DFT results

Formula, Symmetry, Case, Method, Remark, Mean density of states in a window of roughly ±0.4 eV centred on E_F [states/eV per atom]
trigonal BGa₂InP₄, No. 156, "Pb atom occupying an In lattice site (Pb_In), 1 in every 4 substituted", GGA-PBE, doubtful, 0.123